DFT results

1. rhombohedral Ca₂Pd₃Ga (R-3m, #166): r2SCAN elastic modulus C33 170.2 GPa, elastic modulus C44 21.43 GPa, Voigt-Reuss-Hill Poisson ratio ν_VRH 0.333, isotropic aggregate VP 4.536 km/s, shear sound speed (polycrystalline) 2.269 km/s, ΘD (elastic) 285.2 K
2. V4GaC2As (P-6m2): HSE06 elastic modulus C33 343.2 GPa, elastic modulus C44 179.7 GPa, Voigt-Reuss-Hill Poisson ratio ν_VRH 0.235, isotropic aggregate VP 7.594 km/s, shear sound speed (polycrystalline) 4.470 km/s, ΘD (elastic) 652.6 K
3. tetragonal Nb₈Cd (I4/mmm, #139): PBEsol elastic modulus C33 254.9 GPa, elastic modulus C44 51.07 GPa, Voigt-Reuss-Hill Poisson ratio ν_VRH 0.391, isotropic aggregate VP 5.040 km/s, shear sound speed (polycrystalline) 2.132 km/s, ΘD (elastic) 275.0 K
4. AuAlS2 (P42/m): HSE06 elastic modulus C33 61.42 GPa, elastic modulus C44 5.34 GPa, Voigt-Reuss-Hill Poisson ratio ν_VRH 0.197, isotropic aggregate VP 1.984 km/s, shear sound speed (polycrystalline) 1.219 km/s, ΘD (elastic) 129.7 K